First-principles data

Q: What does HSE give for Co on B's site in cubic BAs (F-43m) (remark: less sure for a partly filled d or f shell; this method missed its lab check)?
A: The (0/−) acceptor level above the valence band is 0.54 eV and the (0/−) acceptor level below the conduction band is 1.28 eV.

Q: What does HSE06 on r²SCAN geometries give for an O atom (bonded to 2 In and 2 Zn; 2.21 Å from the defect) at interstitial H (charge -1; as a hydroxyl; nearest metals Zn at 2.3 Å, Zn at 2.5 Å, Zn at 2.7 Å, In at 2.7 Å and In at 2.8 Å) in amorphous oxide with a metal composition of In:Ga:Zn = 4:2:3 (remark: such values missed their lab check; a learned potential made the glass; it may ionize in a larger cell; metals trap two of the electrons, and in HSE06 such forms are almost never as stable as charge +1)?
A: The ¹⁷O NMR quadrupolar coupling parameter C_Q is 3.28 MHz.

Q: What does dielectric-dependent range-separated hybrid r²SCAN give for Ta on Zr's site in free-standing monolayer 1T-ZrS2 (remark: a charge is only barely stable; such values missed their lab check)?
A: The (−/2−) double acceptor level above the valence band is 2.80 eV, the (−/2−) double acceptor level below the conduction band is 0.06 eV and the ε(-1/-2) − E_vac is -4.71 eV.

Q: What does r²SCAN give for a Zn atom (neighbours O at 1.94, 1.99, 2.02 and 2.02 Å; nearest metal Zn at 2.89 Å; 4.64 Å from the defect) at an O vacancy (charge +1; the missing O was bonded to 2 Ga and 1 Zn; nearest metals Ga at 1.5 Å, Zn at 2.3 Å, Ga at 2.4 Å, Ga at 3.0 Å and Ga at 3.1 Å) in a-Ga-Zn-O (cation ratio Ga:Zn = 2:1) (remark: a learned potential made the glass; this form is never the stable one in HSE06)?
A: The s-channel spin population in the atom's projector augmented-wave sphere is 0.003 electrons, the l = 1 projected spin population in the atom's PAW augmentation sphere is 0.002 electrons and the local d spin magnetization in the PAW sphere is 0.002 electrons.

Task: estimate the r²SCAN result for AlN (P6₃mc) (hexagonal wurtzite, one-dimensional strain perpendicular to (0001), lateral cell dimensions kept constant).
Answer: lowest normal-mode frequency of a small supercell at tensile strain ε = 15% (centre-of-mass translations omitted, negative for an unstable mode) 4.70 THz

Q: What does ωB97X-D3(BJ) give for the reactant complex of the gas-phase addition MoOCl3 + BH3 → MoH(BH2O)Cl3 (doublet)?
A: The B-H internuclear distance for the bond broken in going from reactants to products is 1.31 Å, the boron-hydrogen bond order from Mayer analysis for the bond that the reaction breaks is 0.55, the Mo-H internuclear distance for the bond formed in going from reactants to products is 1.85 Å, the Mayer bond order of the new Mo–H bond made by the reaction is 0.40, the B-O internuclear distance for the bond formed in going from reactants to products is 3.38 Å and the Mayer bond order of the new B–O bond made by the reaction is 0.00.

Task: estimate the rev-vdW-DF2 result for *CH₂CH(CH₂)O + *O → *CH₂CH(CH)O + *OH on Ir(211).
Answer: C-H bond length in the transition state (breaking bond) 1.53 Å, H-O separation at the saddle point for the nascent bond 1.21 Å, ν_imag of the transition state (magnitude, slab frozen) 1626 cm⁻¹, net QTAIM charge on the adsorbate in the transition state -1.16 e and zero-point energy correction to the forward activation energy -0.17 eV

Task: estimate the r²SCAN-D4//ωB97X-D3(BJ) result for electron-impact cracking of ZrH₃Cl gas to ZrH₂Cl⁺ + H + 2e⁻ (remark: not checked against measurements).
Answer: thermochemical threshold at 0 K 10.46 eV

Task: estimate the GGA-PBEsol result for perovskite SrTiO3 with 1 Mg for Ti and 2 Ta for Ti in 8 formula units (lowest arrangement found, stress-free, space group P1, pseudocubic axes a ≤ b ≤ c, single domain at 0 K and fixed strain) (remark: the same calculation in r2SCAN+rVV10 missed its lab check; seems to include a switch that may be irreversible; the cell is polar, so this may be a frozen ferroelectric's response; its symmetry isn't settled; omits the quantum motion that keeps real SrTiO3 non-polar).
Answer: large-signal permittivity along a over ±1 MV/cm 167, induced polarization P_ind (1 MV/cm, E ∥ a, stiffer sense) 9.98 μC cm⁻², energy storage density at 1 MV/cm along the a axis, in the stiffer sense 4.03 J/cm³, electric-field-induced polarisation at 1 MV/cm along the softer of the ±a directions 19.47 μC cm⁻² and capacitive energy density at an a-axis electric field of 1 MV/cm with the softer polarity 3.94 J/cm³

Task: estimate the optB86b-vdW result for a stack of 5 MoS₂ monolayers arranged as AbA BaB AcA CbC BcB (sites labeled bottom to top, uppercase for anions and lowercase for cations) (remark: not checked against measurements).
Answer: van der Waals gap between the facing atomic planes of layers 1 and 2 from the bottom 3.060 Å, van der Waals gap between the facing atomic planes of layers 2 and 3 from the bottom 3.038 Å, van der Waals gap between the facing atomic planes of layers 3 and 4 from the bottom 3.037 Å and van der Waals gap between the facing atomic planes of layers 4 and 5 from the bottom 3.059 Å

Q: What does r²SCAN+rVV10 give for polar orthorhombic ZrO₂ (No. 29) with 3.12% of the anions replaced by N and 1.56% of the O sites vacant to balance charge (Zr₃₂O₆₁N₂ supercell, zero stress) (remark: not checked against measurements)?
A: The a-axis lattice constant is 5.266 Å, the b lattice parameter is 5.064 Å and the cell parameter c is 5.102 Å.

Q: What does scalar-relativistic r²SCAN give for an isolated neutral Al–Al atom pair (spin-polarized (unrestricted), lowest state found) (remark: spin-contaminated, so the true ground state's may differ)?
A: The net number of unpaired spins at a separation of 0.35 Å is 0.00, the net number of unpaired spins at a separation of 0.4 Å is 0.00 and the net number of unpaired spins at a separation of 0.45 Å is 0.00.

Task: estimate the LAK result for Li₂PtIn (F4̄3m) (remark: not checked against measurements).
Answer: ballistic conductance per unit area across the (001) plane 0.820 ×10¹⁵ S/m², ballistic conductance per unit area across the (110) plane 0.781 ×10¹⁵ S/m², ballistic conductance per unit area across the (111) plane 0.786 ×10¹⁵ S/m² and orientation-averaged ballistic conductance per unit area 0.795 ×10¹⁵ S/m²

Task: estimate the ωB97M-V/SMD//B3LYP-D4 result for the aqueous reaction of H₂O₂ with Ge(GeH₃)₂(OH)-GeH₃ (a model cluster for germanium) that oxidizes the Ge–Ge bond (3 additional explicit water molecules, 1 M etchant, single-step oxidation) (remark: this method missed its lab check; B3LYP-D4 and ωB97M-V disagree, so the saddle may be misplaced; probably too high, as this functional overestimates saddles with a long O-O bond; ωB97M-V's barriers for Ge and SiGe are far above those from measured etch rates).
Answer: Δ‡G at 25 °C (greatest increase from the reactants or any preceding local minimum) 160.2 kJ mol⁻¹, log10 k (Eyring, per bond, k in s⁻¹, 25 °C, 1 M etchant) -15.3 and log10 k_Eyring (second order, per bond, k in L mol⁻¹ s⁻¹, dilute limit, 25 °C) -15.3

Q: What does harmonic transition-state theory on RPBE//rev-vdW-DF2 give for the surface reaction SiI₃N(C(CH₃)(NCH(CH₃)₂))(CH(CH₃)₂)(ads) → SiI₂N(C(CH₃)(NCH(CH₃)₂))(CH(CH₃)₂)(ads) + I(ads) on δ-Ni₂Si(100) with Ni termination (lattice parameters b < a < c) (remark: further bonds break past the saddle)?
A: The log10 of the reverse reaction rate per site in s⁻¹ at unit coverages and 300 °C is -5.9 and the log10 of the reactive sticking probability at 300 °C is -13.8.

Q: What does ωB97M-V/SMD//B3LYP-D4 with 12 explicit outer waters give for aqueous [Ta(SO4)2(OH)(H2O)3] (dodecahedral, singlet, ligand bound by 4 sulfuryl O; ligand, in any protonation state: sulfate)?
A: The combined IAO charge of all outer-sphere H2O molecules is 0.53 e.